DFT results

At the r2SCAN on HSE06 geometries level, Nb incorporated on the Zr sublattice neighboring Sr incorporated on the Zr sublattice in monoclinic zirconia (charge 0, spin 1/2, about C1 symmetry) (remark: this charge is never the stable one) shows a net spin on all the Nb atoms of 0.00 electrons, a net spin on all the O atoms of 1.01 electrons, a net spin on all the Sr atoms of 0.02 electrons and a net spin on all the Zr atoms of -0.03 electrons.